Simulation summary

Ru in P63/mmc, C-N pair (interstitial C and interstitial N), 96-site supercell, 4.29 Å apart, sharing no host neighbours, C beside 6 Ru, N beside 6 Ru by DFT-r2SCAN (remark: not checked against measurements; may not be converged with the k-mesh) -> binding energy E_b (positive values indicate an attractive interaction) 0.019 eV